Simulation summary

compound  space group  case  functional  remark  result  experiment
rhodium interstitial in amorphous GeSe2  -  mean of per-cell minimum-energy sites  r2SCAN  not checked against measurements; a learned potential made the glass; the guest binds to a flaw of the glass in some cells; a charge between them is left out, as it didn't stay on the guest; inside a band  (3+/+) transition level above the valence band -0.82 eV  -
4H-silicon carbide  -  defect pair of F in an interstitial position and a C antisite on the Si site, at the h site of Si, total magnetic moment 0 μ_B for q = +1 and 1 μ_B for q = 0  HISS  one charge is never the lowest (negative U); this method missed its lab check  (+/0) donor level above the valence band 2.09 eV; (+/0) donor level below the conduction band 1.59 eV  -
an extra Ir atom in amorphous Y2O3  -  mean over cells' lowest sites  PBEsol on r2SCAN geometries  not checked against measurements; a learned potential made the glass  (3+/2+) triple donor level above the valence band 1.04 eV; (2+/+) double donor level above the valence band 1.48 eV; (+/−) transition level above the valence band 2.53 eV  -
In3AlAs4  P-43m  Se on As's site, an ordered alloy  DD-RSH-CAM + a hydrogenic model with r2SCAN's band mass  spin-orbit coupling matters here, and is left out; this method missed its lab check  (+/0) donor level above the valence band 1.15 eV; (+/0) donor level below the conduction band 0.00 eV  -
InAlP2  P-4m2  Nb on Al's site  G0W0@r2SCAN + r2SCAN relaxation energies  less sure for a partly filled d or f shell; not converged with the cell's size; not checked against measurements  (2+/+) double donor level above the valence band 0.48 eV  -
wurtzite AlN  P63mc  K on Al's site, net spin 0 μB at charge 0 and 1 μB at charge -1  HISS  the spin is unsure; may be a broken-symmetry spin state; this method missed its lab check  (0/−) acceptor level above the valence band 2.16 eV; (0/−) acceptor level below the conduction band 4.46 eV  -
zinc-blende ZnS  F-43m  Ru on Zn's site  DD-RSH-CAM  less sure for a partly filled d or f shell  (2+/+) double donor level above the valence band 0.75 eV; (2+/+) double donor level below the conduction band 3.34 eV; (+/0) donor level above the valence band 1.33 eV; (+/0) donor level below the conduction band 2.77 eV; (0/−) acceptor level above the valence band 2.73 eV; (0/−) acceptor level below the conduction band 1.37 eV  -
monoclinic hafnia  P21/c  defect pair of W at the Hf position and Sr at the Hf position, lowest-energy configuration for each charge state  HSE06  not checked against measurements  (0/−) acceptor level above the valence band 3.35 eV; pressure coefficient of ε(0/-1) − EV 0 meV/GPa; pressure coefficient of EC − ε(0/-1) 0 meV/GPa  -
sphalerite zinc(II) selenide  -  As at the Se position, spin magnetic moments of 1 and 0 μB in charge states 0 and -1, respectively  r2SCAN  this method missed its lab check  (0/−) acceptor level above the valence band 0.30 eV; (0/−) acceptor level below the conduction band 1.57 eV  ZnSe (F-43m): defect level above the valence band 110 meV, or 0.11 eV (for As, acceptor), defect level above the valence band 110 meV, or 0.11 eV (for As, acceptor, approximate value)
HZO (HfZrO4)  Pc  La at the Hf position, spin magnetic moments of 1 and 0 μB in charge states 0 and -1, respectively  DD-r2SCAN  the same atoms are lower as another defect  (0/−) acceptor level above the valence band 1.11 eV; (0/−) acceptor level below the conduction band 5.22 eV  -
anatase titania  -  Co at the Ti position  r2SCAN with HSE06 band edges  less sure for a partly filled d or f shell; the host's gap is unsure; this method missed its lab check  (4+/+) transition level above the valence band 0.82 eV; (4+/+) transition level below the conduction band 2.81 eV; (+/0) donor level above the valence band 1.02 eV; (+/0) donor level below the conduction band 2.61 eV  -
luzonite Ga3AlAs4  P-43m  Ru in an interstitial position, ordered phase of the alloy  r2SCAN with HSE06 band edges  a lower state may be missing; less sure for a partly filled d or f shell  (2+/+) double donor level above the valence band 0.37 eV; (2+/+) double donor level below the conduction band 1.30 eV; (+/0) donor level above the valence band 0.68 eV; (+/0) donor level below the conduction band 1.00 eV  -